{"compound": "gaseous TiFCl2", "system": "name: dichlorofluorotitanium", "method": "ωB97M-V//ωB97X-D3(BJ)", "Ti 3d component of the MO hosting the attached electron after geometry relaxation of the anion [%]": 84, "Cl 3p component of the MO hosting the attached electron after geometry relaxation of the anion [%]": 10, "fraction of the relaxed anion's excess-electron orbital outside the occupied free-atom shells [%]": 7, "r_rms (added-electron orbital, anion at its optimized geometry) [Å]": 1.2}
{"compound": "perovskite CaTiO3 with 2 Ga for Ti and 1 O vacancy in 8 formula units", "system": "lowest arrangement found, stress-free, space group Pm, pseudocubic axes a ≤ b ≤ c, single domain at 0 K and fixed strain", "method": "PBEsol", "remark": "the same calculation in r2SCAN+rVV10 missed its lab check; the cell is polar, so this may be a frozen ferroelectric's response; r2SCAN+rVV10 overestimates undoped CaTiO3's permittivity", "c-axis relative permittivity between −1 and +1 MV/cm": 145, "c-axis induced polarization at E = 1 MV/cm [μC/cm2]": 12.77, "energy-storage density W at E = 1 MV/cm (E ∥ c) [J/cm³]": 4.79}
{"compound": "brookite-type TiO2 in which germanium replaces 1 of the titanium atoms in 16 formula units", "system": "P1, zero stress", "method": "HSE06 on r2SCAN+rVV10 geometries", "remark": "not checked against measurements; the brookite cell's phonons weren't tested", "calculated E_g [eV]": 3.92}
{"compound": "am-In2O3", "system": "In atom (bonded to 6 O at 2.09 to 2.41 Å), quenched structure 1, no defects", "method": "LAK on r2SCAN geometries", "remark": "such values missed their lab check, which had only other elements; a learned potential made the glass", "¹¹⁵In C_Q [MHz]": 261}
{"compound": "gaseous Pb(NEt2)2", "method": "ωB97M-V//PBE0-D3(BJ)", "electronic ground-state spin multiplicity": 1}
{"compound": "BH2N(C(CH3)(NCH3))(CH3) adsorbed on Ru(0001)", "method": "detailed balance with unit sticking on rev-vdW-DF2", "remark": "this method missed its lab check on binding energies", "desorption rate constant at 200 °C, log10(k/s⁻¹)": -16.3, "desorption rate constant at 300 °C, log10(k/s⁻¹)": -9.8, "desorption rate constant at 400 °C, log10(k/s⁻¹)": -5.3}
{"compound": "Ti–Br pair (neutral atoms, isolated)", "system": "lowest electronic state found, relative to the separated-atom limit", "method": "scalar-relativistic Hartree-Fock", "remark": "not checked against measurements", "interatomic potential at 1.2 Å [eV]": 56.23, "interatomic potential at 1.3 Å [eV]": 38.46, "interatomic potential at 1.4 Å [eV]": 25.60, "interatomic potential at 1.5 Å [eV]": 16.78, "interatomic potential at 1.6 Å [eV]": 10.58, "interatomic potential at 1.8 Å [eV]": 3.049}
{"compound": "solution-phase equilibrium [Ta(O2)(OH)4(H2O)]⁻ ⇄ [Ta(O2)(OH)5]²⁻ + H⁺ (solvent: water)", "system": "ligand, in any protonation state: peroxide", "method": "ωB97M-V/C-PCM//B3LYP-D4 with no outer waters and a literature proton hydration energy", "remark": "the same calculation in ωB97M-V/SMD missed its lab check", "−log₁₀ K_a (T = 25 °C)": 10.4}
{"compound": "am-InGaZnO4", "system": "O atom (bonded to 2 Ga and 2 Zn; to 1 Ga and 2 Zn without the defect; 2.97 Å from the defect) at interstitial H (charge -1; as H on metal; nearest metals Zn at 1.7 Å, Zn at 1.8 Å, Ga at 3.0 Å, Ga at 3.0 Å and Zn at 3.2 Å)", "method": "r²SCAN", "remark": "not checked against measurements; a learned potential made the glass; usually not the lowest form at this charge; without the cell's charged background, about 0.2 eV higher per unit of positive charge; with the core hole its sign may differ", "O 1s binding energy shift in the initial-state approximation, relative to the O mean in the pristine film [eV]": 0.34, "defect-induced initial-state shift in the O 1s binding energy of the same atom [eV]": -0.03}
{"compound": "amorphous In-Ga-Zn-O (In:Ga:Zn = 1:3:2)", "system": "O atom (bonded to 2 In and 1 Ga; 3.24 Å from the defect) at interstitial H (charge -1; as H on metal; nearest metals In at 1.8 Å, Zn at 2.0 Å, In at 2.8 Å, Ga at 2.9 Å and Zn at 3.2 Å)", "method": "r²SCAN", "remark": "not checked against measurements; a learned potential made the glass; usually not the lowest form at this charge; without the cell's charged background, about 0.2 eV higher per unit of positive charge; with the core hole its sign may differ", "O 1s binding energy shift in the initial-state approximation, relative to the O mean in the pristine film [eV]": 0.16, "defect-induced initial-state shift in the O 1s binding energy of the same atom [eV]": -0.04}
{"compound": "the reaction CH3C(CH3)NCHCH* → CH3CCH3* + CHCHN* on Si-terminated NiSi2(111)", "method": "r2SCAN+rVV10//rev-vdW-DF2", "remark": "not checked against measurements", "ΔE_r (each adsorbed species calculated separately) [eV]": 0.42}
{"compound": "single Mo adatom on Ir(111) covered by one pseudomorphic Ru layer", "method": "r2SCAN+rVV10", "remark": "the program warned about an electronic state; the added element's arrangement is assumed", "adatom–Ru bond length (shortest) at the lowest-barrier diffusion transition state [Å]": 2.25, "transition-state height above the clean surface's topmost atom, for the lowest-barrier hop [Å]": 1.71, "q_Bader(TS), lowest-barrier hop [e]": 0.52, "magnitude of the adatom's Hirshfeld spin moment at the transition state of the lowest-barrier hop [Bohr magnetons]": 0.00}